Calculated properties

- C4H6NiO6 in P21/c: r2SCAN+U+rVV10 energy above hull 146 meV/atom, density 2.38 g/cm³
- Au<sub>3</sub>Sn<sub>4</sub> intermetallic in C2/m, no. 12: r2SCAN colour CIELAB (L*) 89, colour CIELAB (a*) 1, colour CIELAB (b*) 1, colour CIELAB (C*) 1
- Ag2ICl in I-42d: r2SCAN+rVV10 electron effective mass 0.25 m_e
- Ca<sub>2</sub>InMoO<sub>6</sub> (calcium indium molybdenum oxide) in P2<sub>1</sub>/c, no. 14: r2SCAN+U mean Bader basin volume (Ca) 11.6 Å³, mean Bader basin volume (In) 11.4 Å³, mean Bader basin volume (Mo) 9.2 Å³, mean Bader basin volume (O) 13.3 Å³
- CaAlIO<sub>6</sub> in P-31c, no. 163: r2SCAN electron effective mass 0.74 m_e
- Tl<sub>2</sub>Mn<sub>2</sub>TiSe<sub>4</sub> (thallium manganese titanium selenide) in C2/m, no. 12: r2SCAN hole mass (along b) 0.90 m_e, hole mass (at 24° from [101]) 8.2 m_e
- FrTlTe<sub>2</sub> (francium thallium telluride) in I4/mcm, no. 140: r2SCAN+rVV10 energy above hull 19 meV/atom, density 6.91 g/cm³, formation energy with spin-orbit coupling -0.656 eV/atom
- CoMn<sub>3</sub>O<sub>8</sub> (cobalt manganese oxide) in P6<sub>3</sub>mc, no. 186: r2SCAN+U hole mass (in the ab plane) 5.7 m_e, hole mass (along c) 9.6 m_e
- TaSe<sub>2</sub> (tantalum selenide) in C2/m, no. 12: r2SCAN+rVV10 energy above hull 56 meV/atom, cohesive energy 5.46 eV/atom, density 8.47 g/cm³, formation energy with spin-orbit coupling -0.880 eV/atom [expt.: TaSe2 (2H, P63/mmc): density = 8.66 g/cm³]
- K4CeSm3S8 in R-3m: r2SCAN+rVV10 electron effective mass 0.67 m_e
- MgZrRhIn intermetallic in F-43m, no. 216: r2SCAN electron effective mass 0.78 m_e
- Rh2TiSi in I4/mmm: r2SCAN formation energy -0.95 eV/atom